Calculated properties

HISS gives the (100) surface of KAg2VO4 (I-42m) (thickness t = 8.7 Å) an E_vac − E_VBM of 6.7 eV.
r2SCAN+D3(BJ) gives Hf3ZrS5Te3 (P3m1) a unit-cell parameter a of 3.753 Å and a lattice parameter c of 25.04 Å.
HSE06 hybrid DFT gives a neutral vacancy on the gold sublattice (V_{Au}) (next to 6 In and 3 Y) in YAuIn (P31m) (27 atoms/cell) a DOS near EF (about ±0.4 eV) of 0.370 states/eV per atom.
optB86b-vdW gives SrSnS2 (Cm) a calculated lowest direct bandgap of 0.551 eV.
PET-MAD-S 1.6 (machine-learned potential) gives a neutral Sb vacancy in LaPtSb (P63mc) (24-atom cell, from the pure elements) a formation energy of 3.0 eV.
DFT (PBEsol) predicts that Co2Ge3 (C2/c) (remark: without LO-TO splitting) has a highest phonon wavenumber at q = 0 (without LO–TO splitting) of 327 cm^-1.
DFT (PBEsol) predicts that ZrIrGa2 (Cmcm) has a DOS near EF (about ±0.2 eV) of 0.419 states/eV per atom, a shear modulus (VRH average) of 62.59 GPa, a Hill Young's modulus EH of 166.5 GPa, a Hill-averaged Poisson ratio of 0.331, an aggregate compressional wave velocity VP of 4.794 km/s and an aggregate shear-wave velocity VS of 2.412 km/s.
GAM predicts that the (110) surface of Tl2Pb2Se3 (C2/m) (12.4 Å film) (remark: doubtful: it includes the strain energy of another functional's geometry) has a γ_surf of 0.1 J m-2.
WC gives tricopper silicide (Cu3Si) (Pm-3m) (remark: doubtful: it includes the strain energy of another functional's geometry) a formation energy per atom of -0.1 eV atom⁻¹. Experimentally, Cu3Si (phase not stated) has a formation enthalpy of -13.6 kJ/mol.
HSE06 hybrid DFT gives sulfur replacing fluorine (S_{F}) (6-fold site) in K2NiF4-type potassium tetrafluorozincate (1 out of 20) a ΔE_sub of 5.8 eV.
r2SCAN+SOC gives the (001) surface of Ba4PtP (C2/c) (12.7 Å film) a calculated energy band gap of 0.0 eV.
HSE06 hybrid DFT gives zinc replacing palladium (Zn_{Pd}) in PdCu2Sn2 (P-6m2) (1 out of 6) a DOS near EF (about ±0.4 eV) of 0.275 states/eV per atom.